Crystal	Symmetry	System	Method	Remark	Substitution energy [eV]
rhombohedral Al3Pd4Ge	R3, No. 146	substitutional tin on the germanium site, substitution level 1/4	PBEsol	-	0.16
α-KHF2	I4/mcm, No. 140	substitutional calcium on the potassium site, substitution level 1/8	BLYP	doubtful: it includes the strain energy of another functional's geometry	0.77
orthorhombic NiSi2	Immm, No. 71	substitutional indium on the silicon site, (110)-oriented, in-plane biaxial strain of +2%, 1 of 16 sites doped	PET-OMAD-S (machine-learned potential)	-	0.85
InGa4N5	I-4	Se substituting for N (next to 4 Ga), 1 in 15	r2SCAN	-	2.38
tungstenite (WS2)	P63/mmc, No. 194	substitutional arsenic on the sulfur site, (0001)-oriented, in-plane biaxial strain of +3%, 1 of 16 sites doped	LDA	-	1.93
monoclinic Mn2SrO4	C2/c, No. 15	substitutional iron on the manganese site (site 1 of 2), substitution level 1/8	PBE	-	1.20
trigonal Ga4Se3S	P3m1, No. 156	substitutional nitrogen on the sulfur site, substitution level 1/4	MACE-MPA-0+D3(BJ) (machine-learned potential)	-	2.34
rhombohedral AlYN2	R-3m, No. 166	substitutional mercury on the yttrium site, substitution level 1/7	WC	doubtful: it includes the strain energy of another functional's geometry	5.99
orthorhombic InSc3N4	Cmmm, No. 65	substitutional germanium on the nitrogen site (next to 2 In and 4 Sc), substitution level 1/16	r2SCAN	doubtful: it includes the strain energy of another functional's geometry	6.66
IrNi3GeSi3	Pm	Ga substituting for Si (next to 2 Ge, 1 Ir and 5 Ni), 1 in 12	PBEsol	-	0.35
rhombohedral In3GaO6	R3, No. 146	substitutional silicon on the indium site (site 2 of 3), substitution level 1/12	PBEsol	-	-1.85
diamond cubic Si	-	substitutional phosphorus, substitution level 1/54	PBE	doubtful	0.23
tetragonal ThOSe	P4/nmm, No. 129	substitutional arsenic on the selenium site, substitution level 1/8	MACE-MPA-0 (machine-learned potential)	-	2.27
alpha-Fe	-	substitutional titanium, substitution level 1/32	PBEsol	doubtful	-0.82
trigonal WSiC2	P3m1, No. 156	substitutional boron on the carbon site (next to 4 Si), substitution level 1/16	LAK	doubtful: it includes the strain energy of another functional's geometry	1.09
A15 Nb3Sn	Pm-3n	In substituting for Sn, 1 in 8	PBEsol	-	0.90
rhombohedral AlGa3O6	R3, No. 146	substitutional indium on the aluminum site, substitution level 1/4	PBEsol+D3(BJ)	doubtful: it includes the strain energy of another functional's geometry	4.26
perovskite MgKF3	Pm-3m, No. 221	substitutional rubidium on the potassium site, substitution level 1/7	PET-OMat-S+D3(BJ) (machine-learned potential)	-	0.20
trigonal W3TaSe4Te4	P3m1, No. 156	substitutional antimony on the tellurium site (site 2 of 4), substitution level 1/12	optB88-vdW	doubtful: it includes the strain energy of another functional's geometry	1.18
orthorhombic Ga2SbAs	Pmm2, No. 25	substitutional bismuth on the arsenic site (site 2 of 2), substitution level 1/6	LDA	doubtful: it includes the strain energy of another functional's geometry	0.74
monoclinic Ti2ZrN3	C2/m, No. 12	substitutional hafnium on the zirconium site, substitution level 1/5	PBE	doubtful	-0.19
monoclinic Al4Fe2Be5	C2/m, No. 12	substitutional lithium on the beryllium site (site 3 of 3), substitution level 1/15	PET-MAD-S 1.6 (machine-learned potential)	-	1.20
trigonal TiO2	P3121, No. 152	substitutional phosphorus on the oxygen site, substitution level 1/18	r2SCAN+D3(BJ)-ATM	doubtful: it includes the strain energy of another functional's geometry	5.69
Hg2SeTe	P3m1	Mn substituting for Hg (next to 1 Se and 3 Te), 1 in 18	LDA	doubtful: it includes the strain energy of another functional's geometry	0.12
RuCuAl	F-43m	Sn substituting for Al, 1 in 8	AM05	doubtful: it includes the strain energy of another functional's geometry	0.37
orthorhombic Ag2LiNaCl4	Pmm2, No. 25	substitutional cadmium on the lithium site, substitution level 1/4	r2SCAN	-	3.18
zircon-type HfSiO4	-	substitutional phosphorus on the oxygen site, substitution level 1/24	PBE	-	8.38
triclinic Al3In2CuO8	P1, No. 1	substitutional gallium on the indium site (site 2 of 2), substitution level 1/4	PET-OMat-S (machine-learned potential)	-	-0.59
tetragonal MgCaF4	I41md, No. 109	substitutional aluminum on the calcium site, substitution level 1/4	PBE	-	4.44
orthorhombic Al2Zn	Immm, No. 71	substitutional germanium on the aluminum site, substitution level 1/18	LDA	doubtful: it includes the strain energy of another functional's geometry	0.28
monoclinic GaAl2InSc4N8	P2/m, No. 10	substitutional zinc on the aluminum site, substitution level 1/4	r2SCAN	-	3.54
tetragonal GeSi3O8	P-4, No. 81	substitutional boron on the silicon site (site 2 of 2), substitution level 1/6	PBE	-	4.02